Calculations on antiperovskite Na3HSe with the Bethe-Salpeter equation (on r²SCAN's bands) yield a total oscillator strength of the first bright exciton of 14.85 per nm³, a best-polarised oscillator strength of the first bright exciton of 14.8 per nm³, a binding energy of the lowest singlet exciton by the Bethe-Salpeter equation of 0.526 eV, a height of the first bright exciton above the lowest singlet of 0.000 meV and a separation of the lowest singlet from the first that isn't dark of 0.000 meV.
With the Bethe-Salpeter equation (on r²SCAN's bands), we obtain for Cs2LiNbS4 (space group P-1) a total oscillator strength of the first bright exciton of 0.33 per nm³, a height of the lowest singlet exciton above the lowest triplet of 248.8 meV, a best-polarised oscillator strength of the first bright exciton of 1.0 per nm³, a binding energy of the lowest singlet exciton by the Bethe-Salpeter equation of 1.377 eV and a height of the first bright exciton above the lowest singlet of 284 meV.
With the Bethe-Salpeter equation (on r²SCAN's bands), we obtain for NH4InCl4 (space group I41/a, no. 88) a total oscillator strength of the first bright exciton of 0.48 per nm³, a splitting between the lowest singlet and triplet excitons of 311.5 meV, a best-polarised oscillator strength of the first bright exciton of 0.7 per nm³, a binding energy of the lowest singlet exciton by the Bethe-Salpeter equation of 1.468 eV and a height of the first bright exciton above the lowest singlet of 0.000 meV.
With the Bethe-Salpeter equation (on r²SCAN's bands), we obtain for Ba5O4(OH)2 (space group P-3m1, no. 164) a total oscillator strength of the first bright exciton of 0.43 per nm³, a height of the lowest singlet exciton above the lowest triplet of 25.2 meV, a best-polarised oscillator strength of the first bright exciton of 0.6 per nm³, a binding energy of the lowest singlet exciton by the Bethe-Salpeter equation of 0.604 eV, a height of the first bright exciton above the lowest singlet of 232 meV and a separation of the lowest singlet from the first that isn't dark of 232 meV.
Calculations on Ta2O3(SeO4)2 (space group R-3m) with the Bethe-Salpeter equation (on r²SCAN's bands) yield a total oscillator strength of the first bright exciton of 0.95 per nm³, a height of the lowest singlet exciton above the lowest triplet of 98.6 meV, a best-polarised oscillator strength of the first bright exciton of 1.4 per nm³, a binding energy of the lowest singlet exciton by the Bethe-Salpeter equation of 0.876 eV, a height of the first bright exciton above the lowest singlet of 67 meV and a separation of the lowest singlet from the first that isn't dark of 67 meV.
Calculations on AgScCr2O8·2H2O (space group P-1, no. 2) with the Bethe-Salpeter equation (on r²SCAN's bands) yield a total oscillator strength of the first bright exciton of 0.12 per nm³, a height of the lowest singlet exciton above the lowest triplet of 148.4 meV, a best-polarised oscillator strength of the first bright exciton of 0.4 per nm³, a binding energy of the lowest singlet exciton by the Bethe-Salpeter equation of 1.049 eV and a separation of the first bright exciton from the lowest singlet of 87 meV.
Calculations on BaSrCaMoO6 (space group F-43m, no. 216) with the Bethe-Salpeter equation (on r²SCAN's bands) yield a total oscillator strength of the first bright exciton of 1.41 per nm³, a height of the lowest singlet exciton above the lowest triplet of 322.7 meV, a binding energy of the lowest singlet exciton by the Bethe-Salpeter equation of 1.026 eV and a height of the first bright exciton above the lowest singlet of 592 meV.
With the Bethe-Salpeter equation (on r²SCAN's bands), we obtain for alpha-ZrNCl (space group Pmmn) a total oscillator strength of the first bright exciton of 0.65 per nm³, a height of the lowest singlet exciton above the lowest triplet of 21.2 meV, a best-polarised oscillator strength of the first bright exciton of 1.9 per nm³, a binding energy of the lowest singlet exciton by the Bethe-Salpeter equation of 0.350 eV and a height of the first bright exciton above the lowest singlet of 0.000 meV.
Calculations on 6H-Ba3SrTa2O9 with the Bethe-Salpeter equation (on r²SCAN's bands) yield a total oscillator strength of the first bright exciton of 0.16 per nm³, a height of the lowest singlet exciton above the lowest triplet of 105.7 meV, a best-polarised oscillator strength of the first bright exciton of 0.2 per nm³, a binding energy of the lowest singlet exciton by the Bethe-Salpeter equation of 1.347 eV, a height of the first bright exciton above the lowest singlet of 259 meV and a separation of the lowest singlet from the first that isn't dark of 259 meV.
Calculations on K2NaCl3 (potassium sodium chloride) (space group P-3m1, no. 164) with the Bethe-Salpeter equation (on r²SCAN's bands) yield a total oscillator strength of the first bright exciton of 3.33 per nm³, a height of the lowest singlet exciton above the lowest triplet of 168.8 meV, a binding energy of the lowest singlet exciton by the Bethe-Salpeter equation of 1.105 eV and a height of the first bright exciton above the lowest singlet of 0.000 meV.
With the Bethe-Salpeter equation (on r²SCAN's bands), we obtain for RbScCl4 (space group Cmcm) a total oscillator strength of the first bright exciton of 0.24 per nm³, a height of the lowest singlet exciton above the lowest triplet of 93.6 meV, a binding energy of the lowest singlet exciton by the Bethe-Salpeter equation of 1.219 eV and a height of the first bright exciton above the lowest singlet of 180 meV.
Calculations on CsRbHfO3 (cesium rubidium hafnium oxide) (space group Cmcm, no. 63) with the Bethe-Salpeter equation (on r²SCAN's bands) yield a total oscillator strength of the first bright exciton of 0.42 per nm³, a height of the lowest singlet exciton above the lowest triplet of 52.1 meV, a best-polarised oscillator strength of the first bright exciton of 1.3 per nm³, a binding energy of the lowest singlet exciton by the Bethe-Salpeter equation of 0.605 eV, a height of the first bright exciton above the lowest singlet of 378 meV and a separation of the lowest singlet from the first that isn't dark of 13 meV.
With the Bethe-Salpeter equation (on r²SCAN's bands), we obtain for yttrium oxytungstate (Y2WO6) (space group P212121, no. 19) a total oscillator strength of the first bright exciton of 0.14 per nm³, a height of the lowest singlet exciton above the lowest triplet of 348.3 meV, a best-polarised oscillator strength of the first bright exciton of 0.4 per nm³, a binding energy of the lowest singlet exciton by the Bethe-Salpeter equation of 1.357 eV, a height of the first bright exciton above the lowest singlet of 358 meV and a separation of the lowest singlet from the first that isn't dark of 10 meV.
With the Bethe-Salpeter equation (on r²SCAN's bands), we obtain for Ca2NF (space group Fd-3m) a total oscillator strength of the first bright exciton of 1.07 per nm³, a height of the lowest singlet exciton above the lowest triplet of 13.0 meV, a best-polarised oscillator strength of the first bright exciton of 1.1 per nm³, a binding energy of the lowest singlet exciton by the Bethe-Salpeter equation of 0.384 eV and a height of the first bright exciton above the lowest singlet of 15 meV.
With the Bethe-Salpeter equation (on r²SCAN's bands), we obtain for HB4O5F3 (space group P21, no. 4) a total oscillator strength of the first bright exciton of 0.12 per nm³, a height of the lowest singlet exciton above the lowest triplet of 299.4 meV, a best-polarised oscillator strength of the first bright exciton of 0.4 per nm³, a binding energy of the lowest singlet exciton by the Bethe-Salpeter equation of 1.629 eV, a height of the first bright exciton above the lowest singlet of 0.000 meV and a separation of the lowest singlet from the first that isn't dark of 0.000 meV.
With the Bethe-Salpeter equation (on r²SCAN's bands), we obtain for RbNaTiSe3 (rubidium sodium titanium selenide) (space group C2/c, no. 15) a total oscillator strength of the first bright exciton of 0.59 per nm³, a best-polarised oscillator strength of the first bright exciton of 1.8 per nm³, a binding energy of the lowest singlet exciton by the Bethe-Salpeter equation of 0.381 eV, a height of the first bright exciton above the lowest singlet of 0.000 meV and a separation of the lowest singlet from the first that isn't dark of 0.000 meV.